{"formula": "In₃SiCN₃", "sg": "Pm", "xc": "RS-DDH", "computed band gap [eV]": 1.7}
{"formula": "Fe5Sn", "sg": "P-3m1", "xc": "r²SCAN+SOC", "computed band gap [eV]": 0.0}